Calculated properties

Q: What does EV93 give for Al$_6$Se$_5$S (space group P3m1) (biaxially strained by -3% in the (0001) plane)?
A: The hole mass (harmonic mean over directions) is 0.794 m_e.

Task: estimate the SG4 result for Hg$_2$SiS$_4$ (space group I$\bar{4}$2m).
Answer: hole mass (harmonic mean over directions) 0.895 m_e, shear modulus (Hill average) 14.51 GPa, Young's modulus (Hill average) 38.12 GPa, elastic constant C11 45.16 GPa and elastic constant C12 23.41 GPa

Q: What does GGA-PBEsol give for TiSi$_3$O$_8$ (space group P2/m) (biaxially strained by +0.5% in the (001) plane)?
A: The hole mass (harmonic mean over directions) is 1.520 m_e, the energy relative to the unstrained cell is 0.608 meV/atom and the mean in-plane stress, positive in tension is 2.441 GPa.

Q: What does r²SCAN give for NiB$_2$SiO$_6$ (space group R$\bar{3}$) (remark: doubtful)?
A: The hole mass (harmonic mean over directions) is 4.586 m_e.

Task: estimate the r²SCAN result for Cd$_4$Be$_3$S$_6$Se (space group R3m).
Answer: hole mass (harmonic mean over directions) 0.538 m_e

Task: estimate the GGA-PBEsol result for Cu2AlBSe4 (space group I-4).
Answer: hole mass (harmonic mean over directions) 0.396 m_e, shear modulus (Hill average) 38.02 GPa, Young's modulus (Hill average) 99.31 GPa, elastic constant C11 117.6 GPa and elastic constant C12 66.61 GPa

Q: What does rev-vdW-DF2 give for SeOH$_2$ (space group Pca2$_1$) (under 1.5 GPa) (remark: doubtful)?
A: The hole mass (harmonic mean over directions) is 1.607 m_e.

Task: estimate the r2SCAN+D3(BJ) result for C$_{14}$H$_{12}$N$_2$O$_4$ (space group P$\bar{1}$) (remark: doubtful: two programs disagree under rVV10).
Answer: hole mass (harmonic mean over directions) 3.737 m_e

Q: What does rev-vdW-DF2+SOC give for La$_2$GeBr$_2$ (space group P$\bar{3}$m1)?
A: The hole mass (harmonic mean over directions) is 0.852 m_e.

Experiment gives unstrained B (β-rhombohedral, R-3m) a hole mass of 1.8 m_e.
Task: estimate the GGA-PBEsol result for α-B (biaxially strained by +1.6% in the (11$\bar{2}$0) plane).
Answer: hole mass (harmonic mean over directions) 0.285 m_e, energy relative to the unstrained cell 5.028 meV/atom and mean in-plane stress, positive in tension 8.599 GPa

Task: estimate the WC result for ordered Ga$_{0.5}$Al$_{0.5}$P$_{0.5}$As$_{0.5}$ (space group P3m1) (biaxially strained by -1.5% in the (0001) plane).
Answer: hole mass (harmonic mean over directions) 0.202 m_e, energy relative to the unstrained cell 5.378 meV/atom and mean in-plane stress, positive in tension -2.766 GPa

Task: estimate the r²SCAN result for C$_{12}$H$_{12}$Se$_4$ (space group C2/m) (under 4.5 GPa) (remark: doubtful).
Answer: hole mass (harmonic mean over directions) 0.661 m_e

Q: What does mTASK give for Na$_2$SrSe$_2$ (space group P$\bar{3}$m1)?
A: The hole mass (harmonic mean over directions) is 1.858 m_e.

Task: estimate the TASK result for B$_6$As$_5$Sb (space group Pm) (biaxially strained by -2% in the (100) plane).
Answer: hole mass (harmonic mean over directions) 0.198 m_e

Task: estimate the r2SCAN-L result for SrIn$_2$O$_4$ (space group Ama2) (+1.5% equibiaxial strain in (001), other strain components zero).
Answer: hole mass (harmonic mean over directions) 1.313 m_e

Q: What does PBEsol+D3 give for ordered ZnS$_{0.5}$Se$_{0.5}$ (space group R3m) (under 1.5 GPa)?
A: The hole mass (harmonic mean over directions) is 0.297 m_e.

Q: What does HSE give for ordered LaTa$_{0.5}$Nb$_{0.5}$O$_4$ (space group C2) (biaxially strained by +0.8% in the (100) plane) (remark: doubtful)?
A: The hole mass (harmonic mean over directions) is 1.719 m_e.

Task: estimate the LDA result for RbNiO$_6$I (space group P312) (under 3 GPa).
Answer: hole mass (harmonic mean over directions) 3.545 m_e

Q: What does r2SCAN+rVV10 give for PbC$_2$O$_4$ (space group C2/c) (+1.6% equibiaxial strain in (010), other strain components zero) (remark: doubtful)?
A: The hole mass (harmonic mean over directions) is 1.576 m_e.

Q: What does WC give for α-PbO2-type SnO$_2$ (biaxially strained by -4.5% in the (100) plane)?
A: The hole mass (harmonic mean over directions) is 1.155 m_e.

Q: What does PBEsol+D3(BJ) give for Li$_{12}$As$_2$BiP (space group Imm2) (uniaxial [010] strain of -2.4%) (remark: doubtful)?
A: The hole mass (harmonic mean over directions) is 0.404 m_e.

Q: What does HSE give for BaNiC$_2$O$_6$ (space group R$\bar{3}$m) (remark: not the ground state; doubtful)?
A: The hole mass (harmonic mean over directions) is 1.724 m_e.

Experimentally, unstrained ZnO (wurtzite, P63mc) has a hole mass of 0.59 m_e.
Task: estimate the r²SCAN result for ZnO (space group P3m1) (biaxially strained by +2.4% in the (0001) plane).
Answer: hole mass (harmonic mean over directions) 0.548 m_e, median energy of the optical transitions 7.699 eV, energy relative to the unstrained cell 9.883 meV/atom and mean in-plane stress, positive in tension 5.340 GPa

Q: What does r²SCAN give for IrSbTe (space group P213) (+2% biaxial strain in the (111) plane)?
A: The hole mass (harmonic mean over directions) is 0.287 m_e and the mean in-plane stress, positive in tension is 4.740 GPa.

In the lab, unstrained ZnTe (zincblende, F-43m) shows a hole mass of 0.6 m_e.
Task: estimate the TASK result for wurtzite ZnTe (biaxially strained by -1.6% in the (10$\bar{1}$0) plane).
Answer: hole mass (harmonic mean over directions) 0.353 m_e

Task: estimate the HSE result for RuAgF$_6$ (space group P$\bar{3}$1c) (under 10 GPa) (remark: doubtful).
Answer: hole mass (harmonic mean over directions) 2.445 m_e

Task: estimate the GGA-PBEsol result for Cs$_2$SiS$_3$ (space group C2/m) (uniaxial [100] strain of +1%).
Answer: hole mass (harmonic mean over directions) 1.841 m_e, energy relative to the unstrained cell 0.192 meV/atom and uniaxial stress, positive in tension 0.232 GPa

Q: What does r²SCAN give for Sn4GeTe5 (space group I4) (+3% biaxial strain in the (001) plane, other dimensions held)?
A: The hole mass (harmonic mean over directions) is 0.153 m_e, the energy relative to the unstrained cell is 19.29 meV/atom and the mean in-plane stress, positive in tension is 3.032 GPa.

Task: estimate the r²SCAN result for MgY2SiO6 (space group R-3) (remark: doubtful).
Answer: hole mass (harmonic mean over directions) 1.973 m_e

Task: estimate the WC result for ordered Mg$_{0.5}$Zn$_{0.25}$Cd$_{0.25}$O (space group C2/m) (remark: doubtful).
Answer: hole mass (harmonic mean over directions) 1.015 m_e

Task: estimate the r2SCAN+D3(BJ) result for C6H11F6N2P (space group P21/c) (at 2 GPa) (remark: doubtful: two programs disagree under rVV10).
Answer: hole mass (harmonic mean over directions) 6.350 m_e

Task: estimate the MS0 result for Cd2Mg4S5Se (space group P3m1) (+1.5% shear strain between [11-20] and [0001]).
Answer: hole mass (harmonic mean over directions) 0.498 m_e